Simulation summary

Within r²SCAN with HSE06 band edges, ScNiGa2 on 6H-SiC(000-1) (remark: this method failed its lab check) is found to have an n-type SBH of 1.99 eV and a p-type SBH of 0.92 eV.